With DFT (LDA), we obtain for MoSe₂Te₂W [P3m1, #156] a computed largest gap near EF of 0.443 eV and a computed energy separation between the highest filled and lowest empty states of 0.443 eV. Calculations on face-centered cubic Cu with PBEsol+D3 yield a D(E) averaged from about 0.2 eV below to about 0.2 eV above EF of 0.291 states/eV per atom and a mean Fermi velocity ⟨vF⟩ of 11.75 10⁵ m/s. With DFT (PBEsol), we obtain for a CoFeNiPt(110) slab [Pmm2, #25] (6.3 Å film) a net spin moment of 1.44 μB per atom. With DFT (PBE), we obtain for Cd3Zn3Se3Te2S [Cm] an orientationally averaged effective hole mass (harmonic average) of 0.228 m0. Calculations on CrN₃Ti₂ [Immm, #71] with DFT (LDA) yield a D(E) averaged from about 0.4 eV below to about 0.4 eV above EF of 0.424 states/eV per atom, a degree of spin polarisation around EF of -4.48 % and a maximum site-projected spin moment of 1.863 μ_B. Calculations on the (11-20) surface of YAgF4 [R-3m] (6.0 Å film) with DFT (PBE) yield a surface energy per unit area of 0.32 J/m². With PBE+D3(BJ), we obtain for an Al₂GaN₃(010) slab [Imm2, #44] (9.4 Å film) an IP of 5.68 eV. Calculations on a neutral Ti vacancy in TiMoN2 [P-3m1] (36-atom cell) with DFT (PBEsol) yield a D(E) averaged from about 0.4 eV below to about 0.4 eV above EF of 0.451 states/eV per atom.